DFT results

At the HSE06 on r2SCAN geometries level, an In atom (bonded to 6 O; 3.78 Å from the defect) at an O vacancy holding one H (charge -1; as H on metal; the missing O was bonded to 3 In and 1 Ga; nearest metals Ga at 2.3 Å, In at 2.3 Å, In at 2.4 Å, In at 2.5 Å and Zn at 3.1 Å) in In-Ga-Zn oxide (amorphous, 1:2:1 metal atomic ratio) (remark: such values missed their lab check, which had only other elements; a learned potential made the glass; it may ionize in a larger cell; metals trap two of the electrons, and in HSE06 such forms are almost never as stable as charge +1; includes a lasting rearrangement of the glass; the sign means little, as η is near 1) shows a quadrupole coupling C_Q of ¹¹⁵In of 226 MHz.
At the HSE06 on r2SCAN geometries level, an In atom (with a share of the trapped electrons; neighbours O at 2.16, 2.24, 2.26 and 2.28 Å; nearest metal In at 2.76 Å; 5.26 Å from the defect) at interstitial H (charge -1; as a hydroxyl; nearest metals Zn at 2.5 Å, In at 2.6 Å, In at 2.6 Å, In at 3.0 Å and In at 3.3 Å) in In-Ga-Zn oxide (amorphous, 10:1:1 metal atomic ratio) (remark: such values missed their lab check, which had only other elements; a learned potential made the glass; it may ionize in a larger cell; metals trap two of the electrons, and in HSE06 such forms are almost never as stable as charge +1; the sign means little, as η is near 1) shows a quadrupole coupling C_Q of ¹¹⁵In of -329 MHz and a field-gradient asymmetry η of 0.87.
According to HSE06 on r2SCAN geometries, an In atom (bonded to 6 O; 2.77 Å from the defect) at interstitial H (charge -1; as a hydroxyl; nearest metals Zn at 2.3 Å, In at 2.5 Å, In at 2.6 Å, In at 2.6 Å and In at 2.8 Å) in amorphous In-Ga-Zn oxide (In:Ga:Zn = 4:1:1) (remark: such values missed their lab check, which had only other elements; a learned potential made the glass; it may ionize in a larger cell; metals trap two of the electrons, and in HSE06 such forms are almost never as stable as charge +1) has a quadrupole coupling C_Q of ¹¹⁵In of 236 MHz.
According to LAK on r2SCAN geometries, an In atom (neighbours O at 2.08, 2.12, 2.13, 2.16 and 2.28 Å; nearest metal Ga at 3.09 Å; 2.58 Å from the defect) at interstitial H (charge +1; as a hydroxyl; nearest metals Ga at 2.4 Å, Zn at 2.6 Å, In at 2.6 Å, Ga at 2.7 Å and Zn at 2.9 Å) in amorphous In-Ga-Zn oxide (In:Ga:Zn = 1:3:2) (remark: such values missed their lab check, which had only other elements; a learned potential made the glass) has a quadrupole coupling C_Q of ¹¹⁵In of 290 MHz and a field-gradient asymmetry η of 0.11.